1. intermetallic Mn2SnPb3 (Fmm2), +2.4% biaxial strain parallel to (001): rev-vdW-DF2 net magnetic moment 1.0 μB/atom
2. lithium lead manganese chloride Li2PbMnCl6 (P-1), moments aligned ↑↑↓: PBEsol+U net magnetic moment 0.2 μB/atom
3. Br2 Cr1 I1 (C2), opposite spins on successive (001) layers: r2SCAN+rVV10 net magnetic moment 0.0 μB/atom
4. FeCu12In3 (P4/mmm), on the lattice of FePt12In3: HSE06 hybrid DFT net magnetic moment 0.2 μB/atom
5. intermetallic Ti5Co4Al (P4/mmm), -2% biaxial strain parallel to (110): DFT (PBEsol) (remark: doubtful) net magnetic moment 0.2 μB/atom
6. intermetallic CoNiAgCu (Pmm2), [001] axis strained uniaxially by +1%: TM net magnetic moment 0.5 μB/atom
7. intermetallic FePdNi (Amm2): DFT (PBEsol) net magnetic moment 1.3 μB/atom
8. Co4Ni3Ga (I4/mmm), +1% biaxial strain in the (001) plane, other dimensions held: r2SCAN meta-GGA net magnetic moment 1.1 μB/atom
9. intermetallic MnFe5Ni2 (I4/mmm): WC net magnetic moment 1.9 μB/atom
10. manganese boride MnB4 (Immm): r2SCAN+SOC net magnetic moment 0.1 μB/atom
11. MnTe2 (P-3m1): r2SCAN meta-GGA net magnetic moment 1.1 μB/atom
12. Fe3Te4 (C2/m): DFT (PBEsol) (remark: not the ground state) net magnetic moment 0.5 μB/atom
13. karelianite (V2O3), [11-20] axis strained uniaxially by +3%: r2SCAN meta-GGA net magnetic moment 0.8 μB/atom
14. MnPd5Si (P4/mmm): DFT (PBEsol) net magnetic moment 0.6 μB/atom
15. thallium ruthenium chromium oxide TlRuCrO6 (P-31m): DFT (PBEsol) net magnetic moment 0.1 μB/atom
16. C12H14MnN4O14 (P-1): HSE06 hybrid DFT net magnetic moment 0.1 μB/atom
17. TaMnNi5Rh (Pmmm), +1.6% uniaxial strain along [010], other dimensions held: vdW-DF-C09 net magnetic moment 0.5 μB/atom
18. intermetallic FePd6Ni2 (Fmmm), +1.2% biaxial strain parallel to (001): DFT (PBEsol) net magnetic moment 0.7 μB/atom
19. Co1 Mo1 O6 Te1 (P2_12_12): r2SCANh (remark: not the ground state) net magnetic moment 0.3 μB/atom
20. hafnium zirconium vanadium nitride HfZr2VN4 (Cm), [100] axis strained uniaxially by -1.5%: HSE06 hybrid DFT net magnetic moment 0.0 μB/atom
21. copper manganese selenide CuMn2Se4 (C2/m): PBEsol+SOC (remark: doubtful: the result may owe much to the strain of another method's geometry) net magnetic moment 1.0 μB/atom
22. Nb2IrCo (R-3m): vdW-DF net magnetic moment 0.0 μB/atom
23. intermetallic Ti3MoRu3Co (P4mm): HSE06 hybrid DFT net magnetic moment 0.3 μB/atom
24. Al2 Au1 Co2 Ir1 Mn2 (Imma): r2SCAN meta-GGA net magnetic moment 1.3 μB/atom